* ordered Ge₀.₅Si₂.₅N₄ [I4̄], neutral nitrogen vacancy defect (Vac(N)) (next to 3 Si), simulation box of 28 atoms: PBEsol (remark: doubtful) net spin moment of the cell 0.485 μB, largest spin moment on one atom 0.077 μB
* pyrite-type PdAs₂, (001) surface, 12.2 Å thick layer: r²SCAN density of states within about 0.2 eV of the Fermi level 0.254 states/eV per atom
* Zr2IrAuSn2 [R3m], Ru substituting for Ir, 1 in 4: PBEsol substitution energy 1.38 eV
* TlIn [R3̄m], cadmium on the thallium site (Cd(Tl)), doped with 25% cadmium: WC density of states within about 0.4 eV of the Fermi level 0.470 states/eV per atom
* GeSiN₂O [Cm], sulfur on the nitrogen site (S(N)) (next to 1 Ge and 2 Si), doped with 8.33% sulfur: PBEsol calculated widest gap near the Fermi level 2.761 eV, calculated gap between filled and empty levels 0.000 eV
* Fe [Fm-3m], (110) surface, 9.6 Å film: PBE (remark: doubtful) work function 4.47 eV [experiment: Fe (phase not stated): work function 4.5 eV (single crystal, (110) face, stepped surface)]
* α-NaAlO₂: CHGNet 0.3.0 (machine-learned potential) volume 9.8 Å³/atom
* Y₂TaNbO₇N [P1], middle impurity pair: PBEsol net spin moment of the cell 2 μB, largest spin moment on one atom 1.132 μB, interaction energy of the pair (negative for attraction) -0.175 eV
* SnSi2N4 [P21/m]: r²SCAN electron effective mass 0.41 m_e
* ZrBr₄ [P2/c]: LDA (remark: doubtful) hole mass (harmonic mean over directions) 0.921 m_e
* Ge₂Si₂N₄SO [Cm]: MACE-MPA-0 (machine-learned potential) formation energy -0.89 eV/atom
* Fe₂PtPd [Pmmm], (110) surface, 8.7 Å thick layer: revPBE (remark: doubtful: it includes the strain energy of another functional's geometry) surface energy 1.50 J/m2